DFT results

r2SCAN with half a core hole predicts that an O atom (neighbours Zn at 1.91 Å (which has 4 O), In at 2.05 Å (4 O), In at 2.25 Å (6 O), In at 2.52 Å (6 O)) in reduced-density amorphous InGaZnO4 (ρ = 5.53 g cm⁻³) (pristine structure from quench run 6, 1 eV line broadening, absolute energy scale set by the measured peak of ZnO) (remark: such values missed their lab check; a learned potential made the glass) has an O K-edge NEXAFS peak position (5th of 5) of 543.9 eV.

RPBE predicts that a vacancy–nitrogen defect pair (VSe–NSe) in 2H-WSe2 (2H polytype, at the measured lattice, charge +1, C3v symmetry, local vibrational mode: the 2nd highest of 2) has a harmonic vibrational wavenumber of 463 cm⁻¹.

ωB97M-V//ωB97X-D3(BJ) predicts that the gas-phase dissociative ionization e⁻ + AsCl2(OiPr) → AsCl(OiPr) + Cl⁺ + 2 e⁻ (remark: not checked against measurements) has a thermochemical threshold E_th(0 K) of 16.39 eV.

ωB97M-V/SMD//B3LYP-D4 with no outer waters gives the aqueous conversion of [Ce(C2O4)2(OH)(H2O)2]²⁻ (distorted capped trigonal prismatic, doublet, ligand bound by 4 carboxyl O) to [Ce(C2O4)2(OH)(H2O)]²⁻ (trigonal prismatic, doublet, ligand bound by 4 carboxyl O) (balanced by liquid water; ligand, in any protonation state: oxalate) (remark: not checked against measurements) a standard ΔG at 25 °C of -8.9 kJ/mol.

rev-vdW-DF2 gives crystalline V(acac)3 (molecular crystal, space group P21/c) (remark: this method missed its lab check on differences between like compounds; this functional's sublimation energies depend on the pseudopotentials) a static-lattice sublimation energy of 139.7 kJ/mol, an enthalpy of sublimation at 298 K of 134.4 kJ/mol, a cohesive energy of the crystal relative to unrelaxed molecules of 149.0 kJ/mol and a negative of the intramolecular strain energy in the crystal of -9.3 kJ/mol.

TASK gives an O vacancy near the interface of amorphous Al2O3 on β-Ga2O3(-201) (1.4 Å into the amorphous Al2O3 from interface 1, at a site bonded to 3 Al) (remark: one site in one model; a metastable level in HSE06; a lower structure may be missing; the same calculation in HSE06 missed its lab check) a (+2/+1) trap energy level above the β-Ga2O3 valence band (E_T − E_V) of 3.59 eV.

HSE06 + one-dimensional multiphonon theory predicts that titanium replacing zirconium (TiZr) in baddeleyite (ZrO2) (spin state with total moment 1 μB for defect charge +1 and 0 μB for defect charge 0) (remark: the same atoms are lower as another defect; the host also self-traps holes; from an extrapolated curve; such values missed their lab check badly, and real capture can be far faster) has a σ_p (direct multiphonon, 300 K, q = 0) of 1.4e-15 cm², a σ_p (direct multiphonon, 150 K, q = 0) of 4.2e-16 cm², a σ_p (direct multiphonon, 450 K, q = 0) of 2.9e-15 cm², a hole trapping coefficient at 300 K via direct multiphonon emission, trap charge state 0 prior to capture of 9.2e-09 cm³/s and an E_a(σ_p) near 300 K, q = 0 before capture of 0.05 eV.

HISS predicts that a fluorine–aluminum defect pair (F_{i}–Al_{Si}) in alpha-quartz SiO2 [P3_221, #154] (spin state with total moment 0 μB for defect charge 0 and 1 μB for defect charge -1) (remark: the same atoms are lower as another defect; a lower electronic state was found; the carrier changes its orbital on the way; one vibration describes it poorly; such barriers missed their lab check, and real ones can be far lower) has a nonradiative electron capture barrier in the Marcus approximation, charge state 0 before capture of 0.11 eV, a classical barrier to hole trapping by the defect in charge state -1, from configuration-coordinate curves of 0.17 eV and a hole capture barrier from Marcus theory (initial charge state -1) of 0.12 eV.

HSE06 ΔSCF on r2SCAN+rVV10 geometries gives an N atom (in C5H15N2Sn; bonded to 2 C and Sn) of the adsorbed product of the step O-H* + SnMe(NMe2)3 → O-SnMe(NMe2)2* + HNMe2 on hydroxylated (0001) slab of wurtzite ZnO (bridging OH: 5.6 nm⁻²) (areal coverage of 0.92 per square nanometer) (remark: not checked against measurements; the slab has an unscreened polarization field; the product may have lower forms) a core-level N 1s binding-energy shift (relative to N bonded to 2 C and Sn in gaseous SnMe(NMe2)3) of -2.33 eV.

HISS gives self-trapped holes (a peroxide at charge +2) in amorphous Ga-Zn oxide (Ga:Zn = 1:5) (on atoms within a few Å of an O site at the top of the valence band, originally bonded to Ga at 1.89 Å, Zn at 2.02 Å, Zn at 2.08 Å, Zn at 2.16 Å) (remark: a learned potential made the glass; not checked against measurements, and a related check on crystals missed; one site in one model) an E_CBM - E(2+/0) of 1.83 eV and an E(2+/0) - E_VBM of 1.63 eV.

r2SCAN gives B1-phase GaN with Li occupying 4.17% and Hf occupying 8.33% of cation sites (fully relaxed, single Ga42Hf4Li2N48 SQS) (remark: not checked against measurements) a lattice constant a of 4.263 Å.

rev-vdW-DF2//r2SCAN+rVV10 predicts that the reaction H(g) + SiH2Cl* → SiH2* + HCl(g) (abstraction by a radical) at a surface Si atom on 3C-SiC(001)-2×1 with the rest of the surface covered by H (adjacent Si-H group, surface supercell of 1.52 nm²) (remark: r2SCAN+rVV10 missed its lab check on barriers) has an E_a from the adsorbed state of 0.31 eV, an E_TS relative to separated reactants of 0.23 eV, a backward barrier from the adsorbed products of 0.42 eV and a maximum uphill energy along the full pathway through desorption, from any state to any later one of 0.31 eV.

HISS gives yttrium replacing zirconium (YZr) in zircon (ZrSiO4) (spin state with total moment 2 μB for defect charge +1 and 1 μB for defect charge 0) (remark: this method missed its lab check) an E(1+/0) - E_VBM of 0.56 eV and an E_CBM - E(1+/0) of 6.85 eV.

r2SCAN-D4/SMD//B3LYP-D4 gives Sc–N bond breaking in Sc(OH)2(H2O)-NHSc(OH)2(H2O) (ScN model cluster) by H2O2(aq) with its O–O bond retained (3 added explicit waters, c(etchant) = 1 mol/L, via initial addition of the new group to the metal) (remark: this method missed its lab check; the metal has fewer neighbors than in many solids, so may react far more easily than its film; the metal may hold too few waters; ωB97M-V's barriers on metals are below measured ones; forms with a further bridge, which can be much lower, were left out) a ΔG‡ at 25 °C (maximum rise in G from the reactants or any prior on- or off-path minimum) of 48.2 kJ/mol and a log10 of the Eyring rate constant per bond (s⁻¹) at 25 °C and 1 M etchant of 4.3.

RPBE//rev-vdW-DF2 predicts that the reaction Si3H8* → SiH3SiH2* + SiH3* on Si-terminated C54-TiSi2(111) precovered with 4.4 CH3CH(CH3)O per nm² (1.36 nm² cell) (remark: the surface itself rearranges; the layer rearranges into a lower form than its reference; an adsorbed state may be short-lived; it may split as it lands; the layer has a lower arrangement that the search missed; the saddle has no imaginary mode on a rigid slab; counts from the reactant's rearranged layer; the top may be too high, as its layer is in a higher form than the reactant's; the search may have missed a lower arrangement of the layer; the reactant is unbound in this method, so this means little) has a forward activation barrier from the adsorbed reactant of 3.92 eV.

HSE06 on r2SCAN geometries gives a Ga atom (with a share of the trapped electrons; neighbours O at 1.87, 1.90 and 1.93 Å; nearest metal Ga at 2.71 Å; 1.58 Å from the defect) at an O vacancy (charge 0; the missing O was bonded to 2 Ga and 1 Zn; nearest metals Ga at 1.2 Å, Ga at 1.6 Å, Zn at 2.1 Å, Zn at 2.8 Å and Ga at 3.2 Å) in amorphous Ga-Zn-O with Ga:Zn = 1:1 (remark: such values missed their lab check; a learned potential made the glass) a nuclear quadrupole coupling constant C_Q of ⁷¹Ga of -13.4 MHz and an electric field gradient asymmetry parameter of 0.86.

harmonic transition-state theory on r2SCAN+rVV10//rev-vdW-DF2 gives the reaction Ni(tmeda)* → Ni(CH3N(CH3)CH2CHN(CH3)CH3)* + H* on Ni/Si-terminated NiSi(010) (axes b < a < c) (tmeda: tetramethylethylenediamine) (remark: the same calculation in rev-vdW-DF2 missed its lab check on barriers; the barrier may be too low, as DFT didn't follow the whole path; the barrier may be far too high, as the path may not begin at the reactant's lowest pose) a log10 of the forward rate constant in s⁻¹ at 200 °C of 1.5, a log10 of the forward rate constant in s⁻¹ at 300 °C of 4.0, a log10 of the forward rate constant in s⁻¹ at 400 °C of 5.7 and a log₁₀(k_−1/s⁻¹), reverse step, per site with θ = 1 for each reacting adsorbate, T = 300 °C of -2.5.

HSE06 on r2SCAN geometries gives an O atom (bonded to 1 In and 2 Ga; to 2 In and 1 Ga without the defect; 1.89 Å from the defect) at an O vacancy (charge 0; the missing O was bonded to 3 Ga; nearest metals Ga at 1.5 Å, Ga at 1.6 Å, Ga at 2.6 Å, In at 3.1 Å and Ga at 3.4 Å) in amorphous In-Ga-O with In:Ga = 1:2 (remark: such values missed their lab check; a learned potential made the glass) a NQCC C_Q for ¹⁷O of 5.66 MHz.

r2SCAN-D4/SMD//B3LYP-D4 gives HBr attack on an AlCl2(H2O)-AsH2 cluster representing AlAs with Al–As bond rupture in aqueous medium (1 M pre-complexed etchant, +3 explicit H2O, direct reaction, no adduct formed) (remark: this method missed its lab check; another path, with a much lower barrier, may be taken instead; the metal has fewer neighbors than in many solids, so may react far more easily than its film; the metal may hold too few waters; ωB97M-V's barriers on metals are below measured ones) an activation free energy at 25 °C (largest rise from the reactants or any earlier minimum) of 39.2 kJ/mol and a lg(k/s⁻¹) per bond from Eyring theory at 25 °C and c(preassociated etchant) = 1 mol/L of 5.9.

harmonic transition-state theory on RPBE//rev-vdW-DF2 predicts that the reaction Cu(hfac)(cod)* → Cu(CF3C(O)CC(CF3)O)(cod)* + H* on Al-terminated θ-CuAl2(001) precovered with 3.8 CH3 per nm² (1.83 nm² cell, cod: 1,5-cyclooctadiene, hfac: hexafluoroacetylacetonate) (remark: the surface itself rearranges; the search may have missed a lower arrangement of the layer; may be too fast, as any rise to the separated fragments isn't counted) has a log₁₀ of the reaction probability per gas-surface collision at 300 °C, without blocking by the layer of -22.2.

HSE06 predicts that Hf on Y's site next to Si on Y's site in cubic Y2O3 [Ia-3] (in its lowest form at each charge) (remark: its two charges lie on unlike sites or axes; not checked against measurements) has an E(0/1−) - E_VBM of 5.11 eV, a pressure coefficient of the (0/-1) transition level relative to the valence band maximum of 55 meV/GPa and a rate of change with pressure of E_C − E_T for the (0/-1) level of -27 meV/GPa.

ωB97M-V/SMD//B3LYP-D4 with 12 explicit outer waters gives the reaction of [MoO4]²⁻ with H3PO4 in water to give [MoO3(HPO4)]²⁻ and H2O (ligand, in any protonation state: phosphate) (remark: not checked against measurements, and ωB97M-V/SMD's mean absolute error on binding constants is 2.5 log units) a decadic logarithm of K_eq at 25 °C of 3.4 and a standard free energy of reaction (ΔG°_r, 25 °C) of -19.6 kJ/mol.

r2SCAN+rVV10//rev-vdW-DF2 gives N2O* decomposition to NO* and N* on the (0001) face of ruthenium carrying 2.5 acetylacetonate groups per square nanometer (1.59 nm² cell, acac: acetylacetonate) (remark: not checked against measurements) a reaction energy relative to isolated adsorbed species, without coadsorbate interactions of -1.64 eV.

HSE06//r2SCAN+rVV10 gives the reaction O(g) → O(surface) on 1.6 O per nm² adsorbed on fully Cl-capped Ge(111) (one Cl on every topmost Ge) (A = 1.25 nm² per surface cell) (remark: r2SCAN+rVV10 missed its lab check on metals; a rebuilt layer, which a real surface needn't reach) a mean energy of reaction for building up this coverage from zero of -4.36 eV.